Simulation summary

Q: What does HSE give for PbRh2TiO6 (C2/m)?
A: The calculated band gap is 2.86 eV.

Q: What does r2SCAN+U+rVV10 give for a (201)-oriented surface of Cu(CO)(PF6) (P2_13, #198) (remark: perhaps lowered by a distortion)?
A: The surface energy is 0.13 J/m².